| crystal | system | theory | remark | result |
|---|---|---|---|---|
| capacitor at V = 0 (film: wurtzite Ga0.67Sc0.33N (0001), both electrodes: NbN (111) with Nb termination) | 8 cation planes thick, ordered alloy with zigzag chains of the rarer cation, rock-salt NbN strained to fit the film, abrupt single-domain model | r2SCAN+rVV10 | not checked against measurements | mean bulk cation–anion polar displacement along the out-of-plane direction 0.58 Å |
| adsorbed Al(Me-amd)(CH3) on Al3Sc(111) with Al/Sc termination | Me-amd: N,N'-dimethylacetamidinate | RPBE//rev-vdW-DF2 | the same calculation in rev-vdW-DF2 missed its lab check | ΔEf [Al(s), CH4(g), NH3(g), H2(g) reference] 4.90 eV |
| the reaction SiFN(CH3)2* → N(CH3)2* + SiF* on Si-terminated NbSi2(10-12) | - | harmonic transition-state theory on optB88-vdW//rev-vdW-DF2 | the same calculation in rev-vdW-DF2 missed its lab check on barriers; the barrier may be too low, as DFT didn't follow the whole path | log10 of the forward rate coefficient in s⁻¹ at 200 °C 10.0; log10 of the forward rate coefficient in s⁻¹ at 300 °C 10.5; log10 of the forward rate coefficient in s⁻¹ at 400 °C 11.0; 300 °C reverse rate constant per site at unit coverages, log10(k/s⁻¹) 7.5 |
| clean Ru(0001) | reaction [C6H17N2Si]* + Hf(OtBu)4 → OtBu* + [C6H17N2Si]Hf(OtBu)3* (Hf(OtBu)4 = tetrakis(tert-butoxo)hafnium) at a full inhibitor layer of bis(dimethylamino)dimethylsilane (bound by SiMe2(NMe2)2 → SiC6H17N2* + ½ H2; 1.9 per nm²), 1.57 nm² cell, gas at 10 Pa | transition-state theory on optB88-vdW//r2SCAN+rVV10 | not checked against measurements; a structure isn't fully relaxed; from a constrained structure, not a true saddle; with estimated vibrations | log10 of the rate constant from the adsorbed state in s⁻¹ at 250 °C -29.2 |
| clean Cu(111) | reaction MoO2Cl2 → MoO2Cl* + Cl* at a full inhibitor layer of pyridine (bound by pyridine → C5H4N* + ½ H2; 4.7 per nm²), 1.48 nm² cell | r2SCAN+rVV10 | the inhibitors move aside, over an unknown barrier | r‡(Mo–Cl) for the reacting atoms 3.26 Å; r‡(Cl–Cu) for the reacting atoms 2.51 Å |
| free-standing (01-11) film of 6 cation layers cut from hexagonal (P-3m1) La2O3 | indexed on a 3.9 × 3.9 × 6.1 Å cell, 2×1 cell, with 3 × (O replaced by NH) on each face per 55 Å² cell | r2SCAN+rVV10 | not checked against measurements; sensitive to the arrangement of H; the k-mesh can miss a band edge | IP (average of both sides) 4.01 eV; EA (average of both surfaces) 1.26 eV; calculated VBM–CBM gap (counting any surface states) 2.75 eV |
| cubic diamond (C) | complex of O on a lattice site and N on a lattice site, charge +1, C3v symmetry, atom: the defect's N, with 3 C as neighbours | DFT-r2SCAN | - | largest wavenumber from the one-atom partial Hessian (rest of the lattice frozen) 980 cm^-1; middle principal Einstein frequency of the atom with the rest of the lattice held fixed 963 cm^-1; ν̃_E (softest axis, all other atoms fixed) 781 cm^-1 |
| gaseous C6F5 | name: pentafluorophenyl radical | B2GP-PLYP-D3(BJ)//ωB97X-D3(BJ) | a ground state's spin is unsure | adiabatic ionization potential 9.69 eV |
| anatase TiO2 with 1 Sn for Ti in 8 formula units | (101) film at -2% biaxial strain, space group Cm, the ideal anatase cell's axes | DFT (LDA) | the same calculation in PBEsol on the r2SCAN+rVV10 structure missed its lab check | ε∞ along a 6.22; relative permittivity at optical frequencies for E ∥ b 6.50; high-frequency dielectric constant along c 5.86 |
| bare Si(001)-(2×1) surface, biaxial strain −3.0% | reaction SiHCl3(g) → SiHCl2* + Cl* (dissociative adsorption; the two halves go to the two atoms of one dimer) at whichever two nearby dimer atoms give the lowest path (bare Si and bare Si), 2.22 nm² cell | transition-state theory on HSE06-D3(BJ)//r2SCAN+rVV10 | r2SCAN+rVV10 missed its lab check on barriers | log10 of the reaction rate per free site in s⁻¹ from the gas at 1 Torr and 400 °C 3.7; log10 of the reaction rate per free site in s⁻¹ from the gas at 1 Torr and 600 °C 3.1; log10 of the reaction rate per free site in s⁻¹ from the gas at 1 Torr and 800 °C 2.8; log10 of the reaction rate per free site in s⁻¹ from the gas at 1 Torr and 1000 °C 2.7; base-10 logarithm of the rate constant (s⁻¹) at 400 °C, with the adsorbed state as the initial state 10.7; base-10 logarithm of the rate constant (s⁻¹) at 600 °C, with the adsorbed state as the initial state 10.9 |
| dissociative electron attachment to gas-phase In(SiCl3)Cl2 producing InCl2⁻ and SiCl3 | - | B2GP-PLYP-D3(BJ)//ωB97X-D3(BJ) | not checked against measurements | thermochemical reaction threshold ΔE(0 K) -0.79 eV |
| anion dissociation (ZnCl(OSiH3)⁻ → Zn(OSiH3) + Cl⁻, gas phase) | - | ωB97M-V//ωB97X-D3(BJ) | not checked against measurements | ΔE of dissociation at 0 K 1.92 eV |
| perovskite SrTiO3 with 1 Hf for Ti in 4 formula units | (001) film at +2% biaxial strain, space group P1, pseudocubic axes a ≤ b, single domain at 0 K and fixed strain | DFT (LDA) | the same calculation in r2SCAN+rVV10 missed its lab check; for one orientation of the dopants; seems to include a switch that may be irreversible; the cell is polar, so this may be a frozen ferroelectric's response; r2SCAN+rVV10 missed a lab check of how strain shifts anatase's soft mode; omits the quantum motion that keeps real SrTiO3 non-polar | change in out-of-plane polarization from 0 to 1 MV/cm, for the softer sign of the field 19.09 μC cm⁻²; volumetric energy storage density (ESD) at 1 MV/cm across the film thickness in the softer bias polarity 3.61 J/cm³ |
| an O vacancy near the interface of Al2O3 on 4H-SiC(0001) | 0.5 Å into the amorphous Al2O3 from interface 2, the C face, (000-1), of 4H-SiC against Al2O3, at a site bonded to 1 Al + 1 C | DFT-HSE06 | one site in one model; one charge is only metastable; a lower structure may be missing; this method missed its lab check | (+2/+1) charge transition level above the VBM of 4H-SiC -0.34 eV; ε(+2/+1) relative to the conduction band minimum of 4H-SiC, measured downward 3.48 eV; Et − Ev (+2/+1), a-Al2O3 2.06 eV; separation between the amorphous Al2O3 conduction-band edge and the +2/+1 trap level, EC − Et 3.38 eV |
| conversion of HOCl and SiH2(SiH3)2 to HCl and SiH2(SiH3)(OSiH3) in an aqueous medium | undissociated molecules at 1 mol/L in pure water, no explicit solvent | PBE0-D3(BJ)/SMD//B3LYP-D4 | checked against only a few measurements | free energy of reaction ΔGr (T = 25 °C) -379.7 kJ/mol |
| Si dangling bond (backed by two Ge and one O) with added F near the interface of HfO2/SiO2 on Si0.75Ge0.25(001) strained to Si | 0.4 Å into the Si0.75Ge0.25 from interface 4, the lower (001) face of Si0.75Ge0.25 against SiO2 | DFT-r2SCAN | one site in one model; the site was built around H, so may be tight; a lower structure may be missing; not checked against measurements | final-minus-initial energy of the passivation reaction, exchanging atoms with molecular F2, at EF = Ev + Eg/2 of Si0.75Ge0.25 -5.51 eV; passivation reaction energy (negative if exothermic) from HF, releasing 1/2 H2 (Fermi level at mid-gap of Si0.75Ge0.25) -2.69 eV |
| an adlayer of CH3O on Co/Si-terminated CoSi(100) | 1.17 nm² cell | rev-vdW-DF2 | not checked against measurements; the surface itself rearranges | average formation energy ΔE_form per adsorbed species at 6.8 adsorbates/nm², with gaseous CH4, H2O and H2 as references 0.34 eV |
| Rh(cyclo[CCHCHCHCH])(CO)2 adsorbed on Rh(111) precovered with 5.7 CO per nm² | 1.57 nm² cell | rev-vdW-DF2 | this method missed its lab check on clean surfaces | ΔEf [Rh(s), CH4(g), H2O(g), H2(g) reference] 6.87 eV |
| clean W(110) | O atom (in C5O5W; bonded to C, and to W of the surface) of the adsorbed product of the step W(CO)6 → W(CO)5* + CO*, coverage 0.88 per nm² | r2SCAN+rVV10 | the product may have lower forms | r(O-C) 1.31 Å; adsorbate–surface O–W bond length 2.06 Å; vertical position with respect to the top non-H surface atom prior to adsorption 2.1 Å |
| clean monoclinic HfO2(-111) slab | Hf atom (in Cl2Hf; bonded to 2 Cl, and to 3 O of the surface) of the adsorbed product of the step HfCl3* → HfCl2* + Cl* (earlier: HfCl4 dissociates at its bond to Cl), coverage 0.76 per nm² | r2SCAN ΔSCF on r2SCAN+rVV10 geometries | its lab check passed, but had no case like this; its calibration, in a metal, may not carry over; the product may have lower forms; less sure for a transition metal in a compound | Hf 4f7/2 core-electron binding energy (CEBE) from the adsorbate-free substrate's vacuum level on a scale anchored to one measured line 21.69 eV |
| gas-phase dissociative electron attachment e⁻ + Co(CO)2(NO)(CNMe) → Co(CO)2(CNMe)⁻ + NO | CNMe: methyl isocyanide | r2SCAN-D4//ωB97X-D3(BJ) | not checked against measurements; the double hybrid and the other functionals disagree | thermochemical reaction threshold ΔE(0 K) 0.95 eV |
| gas-phase reaction Sn(OMe)2 → Sn(OMe) + OMe | - | CCSD(T)//PBE0-D3(BJ) | not checked against measurements | ΔH_diss(298 K) of the bond 345.6 kJ/mol |
| (101) surface of α-cristobalite SiO2 with a single-silanol density of 4.9 nm⁻² | etch step (*O)2TiF2 + HF(g) + H2O(g) → (*O)TiF3 + *OH + H2O(g) (HF breaking the Ti-O back bond, with H2O as the proton's relay; once the site has reacted with 1 HF; Ti in place of the reacting Si atom; the site also has a dative bond to *OH), 1.63 nm² cell | rev-vdW-DF2//r2SCAN+rVV10 | r2SCAN+rVV10 missed its lab check on barriers | activation energy from the adsorbed state 0.65 eV; barrier height relative to the separated reactants -0.61 eV; ΔE‡_rev (adsorbed products → TS) 0.22 eV; overall Ea (max. rise from any state to a later one, incl. desorption) 0.87 eV |
| Ti-substituted Σ5 (310)[001] STGB (Al site) of CsCl-type RuAl | 1.18 solute atoms per nm² | LAK + Landauer transport | the same calculation in r2SCAN missed its lab check on pure metals' clean boundaries; the solute hardly binds there; the solute's site lies off the boundary plane; may not be converged | ΔγGB (specific resistance change from the clean GB) 0.020 fΩ m²; RA 2.59 fΩ m²; R̄ 77.1 %; areal Landauer conductance 0.2975 ×10¹⁵ S/m² |